Calculated properties

According to r2SCAN+rVV10, C9H16ClNO5 [P-1] has an average net Bader charge per C atom of 0.26 e, an average net Bader charge per H atom of 0.36 e, an average net Bader charge per O atom of -1.24 e, an average net Bader charge per N atom of -1.14 e and an average net Bader charge per Cl atom of -0.75 e.
At the r2SCAN meta-GGA level, ordered W0.5Mo0.5Cr [Fm-3m] shows an average net Bader charge per W atom of -0.41 e, an average net Bader charge per Mo atom of -0.03 e and an average net Bader charge per Cr atom of 0.22 e.
At the r2SCAN meta-GGA level, Sr3Ir2Ge2 (strontium iridium germanide) [Pbcm] shows an average net Bader charge per Sr atom of 1.31 e, an average net Bader charge per Ir atom of -1.36 e and an average net Bader charge per Ge atom of -0.60 e.
According to r2SCAN meta-GGA, La2Zn4Ga3Ge (lanthanum zinc gallium germanide) [P-4m2] has an average net Bader charge per La atom of 1.48 e, an average net Bader charge per Zn atom of -0.21 e, an average net Bader charge per Ga atom of -0.48 e and an average net Bader charge per Ge atom of -0.65 e.
At the r2SCAN meta-GGA level, LaFeCoAs2 [I-4m2] shows an average net Bader charge per La atom of 1.52 e, an average net Bader charge per Fe atom of 0.39 e, an average net Bader charge per Co atom of 0.12 e and an average net Bader charge per As atom of -1.01 e.
At the r2SCAN+rVV10 level, Cs3ScPo3 [C2/m] shows an average net Bader charge per Cs atom of 0.75 e, an average net Bader charge per Sc atom of 1.59 e and an average net Bader charge per Po atom of -1.28 e.
According to r2SCAN meta-GGA, SrGa2Si2 [I4/mmm] has an average net Bader charge per Sr atom of 1.39 e, an average net Bader charge per Ga atom of -0.15 e and an average net Bader charge per Si atom of -0.55 e.
According to r2SCAN meta-GGA, Nb2Ir9Cu intermetallic [P4/mmm] has an average net Bader charge per Nb atom of 1.68 e, an average net Bader charge per Ir atom of -0.42 e and an average net Bader charge per Cu atom of 0.41 e.
According to r2SCAN+U, BaMnP2O7 [P2_1/c] has an average net Bader charge per Ba atom of 1.70 e, an average net Bader charge per Mn atom of 1.59 e, an average net Bader charge per P atom of 3.87 e and an average net Bader charge per O atom of -1.58 e.
According to r2SCAN meta-GGA, Y3Ag3Al8 intermetallic [Immm] has an average net Bader charge per Y atom of 1.55 e, an average net Bader charge per Ag atom of -1.24 e and an average net Bader charge per Al atom of -0.12 e.
According to r2SCAN meta-GGA, ScMgPdGa intermetallic [F-43m] has an average net Bader charge per Sc atom of 1.51 e, an average net Bader charge per Mg atom of 1.57 e, an average net Bader charge per Pd atom of -1.78 e and an average net Bader charge per Ga atom of -1.30 e.
At the r2SCAN+U level, TlMnPuBr6 (thallium manganese plutonium bromide) [P-31c] shows an average net Bader charge per Tl atom of 0.75 e, an average net Bader charge per Mn atom of 1.37 e, an average net Bader charge per Pu atom of 1.96 e and an average net Bader charge per Br atom of -0.68 e.
According to r2SCAN+rVV10, CH6BeCl3P [Pc] has an average net Bader charge per Be atom of 1.72 e, an average net Bader charge per C atom of -0.78 e, an average net Bader charge per P atom of 2.76 e, an average net Bader charge per H atom of -0.19 e and an average net Bader charge per Cl atom of -0.85 e.
At the r2SCAN meta-GGA level, Hf8In2C3N3 [P-3m1] shows an average net Bader charge per Hf atom of 1.79 e, an average net Bader charge per In atom of -0.93 e, an average net Bader charge per C atom of -2.15 e and an average net Bader charge per N atom of -2.02 e.
According to r2SCAN meta-GGA, Sc5Rh3 intermetallic [P6_3/mcm] has an average net Bader charge per Sc atom of 1.34 e and an average net Bader charge per Rh atom of -2.24 e.
According to r2SCAN meta-GGA, LaAgAuSn intermetallic [F-43m] has an average net Bader charge per La atom of 1.55 e, an average net Bader charge per Ag atom of -0.47 e, an average net Bader charge per Au atom of -1.00 e and an average net Bader charge per Sn atom of -0.08 e.
At the r2SCAN meta-GGA level, CaAu2SnGe [P4/nmm] shows an average net Bader charge per Ca atom of 1.48 e, an average net Bader charge per Au atom of -0.94 e, an average net Bader charge per Sn atom of 0.29 e and an average net Bader charge per Ge atom of 0.10 e.
According to r2SCAN+U, K3Mn4F12 [Im-3m] has an average net Bader charge per K atom of 0.90 e, an average net Bader charge per Mn atom of 1.76 e and an average net Bader charge per F atom of -0.81 e.
At the r2SCAN+rVV10 level, Ba5SrS6 (barium strontium sulfide) [C2/m] shows an average net Bader charge per Ba atom of 1.46 e, an average net Bader charge per Sr atom of 1.54 e and an average net Bader charge per S atom of -1.47 e.
According to r2SCAN+rVV10, Ba2Ce3S8 (barium cerium sulfide) [C2/m] has an average net Bader charge per Ba atom of 1.54 e, an average net Bader charge per Ce atom of 1.97 e and an average net Bader charge per S atom of -1.12 e.
According to r2SCAN meta-GGA, BaMgF4 [Cmcm] has an average net Bader charge per Ba atom of 1.74 e, an average net Bader charge per Mg atom of 1.79 e and an average net Bader charge per F atom of -0.88 e.
According to r2SCAN+U, LiSrPuCl6 [P-31c] has an average net Bader charge per Li atom of 0.92 e, an average net Bader charge per Sr atom of 1.66 e, an average net Bader charge per Pu atom of 2.08 e and an average net Bader charge per Cl atom of -0.78 e.
According to r2SCAN meta-GGA, NiSnSb [Pmn21] has an average net Bader charge per Ni atom of -0.43 e, an average net Bader charge per Sn atom of 0.38 e and an average net Bader charge per Sb atom of 0.05 e.
At the r2SCAN+rVV10 level, Y6CuTe5 (yttrium copper telluride) [C2/m] shows an average net Bader charge per Y atom of 1.66 e, an average net Bader charge per Cu atom of -2.54 e and an average net Bader charge per Te atom of -1.48 e.
According to r2SCAN meta-GGA, Y2MgIr4Sn3 intermetallic [P-4m2] has an average net Bader charge per Y atom of 1.84 e, an average net Bader charge per Mg atom of 1.57 e, an average net Bader charge per Ir atom of -1.57 e and an average net Bader charge per Sn atom of 0.34 e.
According to r2SCAN meta-GGA, YCo2P2 (yttrium cobalt phosphide) [P4/nmm] has an average net Bader charge per Y atom of 1.74 e, an average net Bader charge per Co atom of -0.11 e and an average net Bader charge per P atom of -0.76 e.
According to r2SCAN+rVV10, CsNa2TeCl [Cmcm] has an average net Bader charge per Cs atom of 0.81 e, an average net Bader charge per Na atom of 0.83 e, an average net Bader charge per Te atom of -1.59 e and an average net Bader charge per Cl atom of -0.88 e.
According to r2SCAN meta-GGA, Ca2Ag2In [P4/mbm] has an average net Bader charge per Ca atom of 1.37 e, an average net Bader charge per Ag atom of -1.04 e and an average net Bader charge per In atom of -0.66 e.
According to r2SCAN+rVV10, C5H11KO8S [P2_1] has an average net Bader charge per K atom of 0.89 e, an average net Bader charge per H atom of 0.31 e, an average net Bader charge per C atom of 0.51 e, an average net Bader charge per O atom of -1.27 e and an average net Bader charge per S atom of 3.33 e.
According to r2SCAN meta-GGA, Ba4Cu2Si21 (barium copper silicide) [Ama2] has an average net Bader charge per Ba atom of 1.32 e, an average net Bader charge per Cu atom of -0.34 e and an average net Bader charge per Si atom of -0.22 e.
According to r2SCAN meta-GGA, YMg2Ag4Zn intermetallic [R-3m] has an average net Bader charge per Y atom of 1.70 e, an average net Bader charge per Mg atom of 1.50 e, an average net Bader charge per Ag atom of -1.21 e and an average net Bader charge per Zn atom of 0.13 e.
According to r2SCAN+rVV10, K2LiScCl6 (potassium lithium scandium chloride) [P2_1/c] has an average net Bader charge per K atom of 0.87 e, an average net Bader charge per Li atom of 0.92 e, an average net Bader charge per Sc atom of 2.02 e and an average net Bader charge per Cl atom of -0.78 e.